With LAK, we obtain for ZrAl3-type MgPd₃ (cell and coordinates from the r²SCAN meta-GGA) a ρ₀λ product along a (constant mean free path approximation) of 11.5 ×10⁻¹⁶ Ω m², a resistivity–mean free path product for transport along c, constant-λ approximation of 19.8 ×10⁻¹⁶ Ω m² and a ρ·λ (constant-MFP model, with ρ taken as 3/Tr σ) of 13.4 ×10⁻¹⁶ Ω m².
Calculations on EuGe2-type calcium disilicide (No. 164) (cell and coordinates from the r²SCAN meta-GGA) with LAK yield a ρ₀λ product along a (constant mean free path approximation) of 39.1 ×10⁻¹⁶ Ω m², a resistivity–mean free path product for transport along c, constant-λ approximation of 69.6 ×10⁻¹⁶ Ω m² and a ρ·λ (constant-MFP model, with ρ taken as 3/Tr σ) of 45.8 ×10⁻¹⁶ Ω m².
Calculations on LuRu (No. 221) with TASK (remark: not checked against measurements) yield a ρ₀λ figure of merit in the constant-mean-free-path approximation of 7.04 ×10⁻¹⁶ Ω m².
Calculations on IrMg₃ (No. 185) (cell and coordinates from the r²SCAN meta-GGA) with GGA-PBEsol yield a ρ₀λ product along a (constant mean free path approximation) of 17.3 ×10⁻¹⁶ Ω m², a resistivity–mean free path product for transport along c, constant-λ approximation of 15.7 ×10⁻¹⁶ Ω m² and a ρ·λ (constant-MFP model, with ρ taken as 3/Tr σ) of 16.7 ×10⁻¹⁶ Ω m².